Computed values

With r2SCAN, we obtain for Th3Ru4Os2P6 in I4/mmm, #139 a density of 10.75 g/cm^3, an E_compound − E_competing phases of 70 meV atom⁻¹, a crystal binding energy relative to isolated atoms of 6.29 eV/atom and an electronic density of states at the Fermi level N(EF) of 0.43 per eV per atom. With r²SCAN+rVV10, we obtain for Cs2Ac3SbTe4 in R-3m a density of 5.94 g/cm^3, an E_compound − E_competing phases of 2 meV atom⁻¹ and a crystal binding energy relative to isolated atoms of 4.31 eV/atom. With r²SCAN+U, we obtain for CaCrO3 in Pnma a volume of 10.5 Å³/atom. Calculations on CsTaO3 in P4mm, #99 with r2SCAN yield a volume of 18.1 Å³/atom.